Calculated properties

trigonal PtRh₂Cu₃ (P3m1, no. 156)
functional: DFT-HSE06
calculated E_gap: 0.00 eV

cubic PbO (Fm3̄m, no. 225)
functional: DFT-HSE06
calculated E_gap: 0.17 eV
experimental value: PbO (phase not stated): band gap 2.8 eV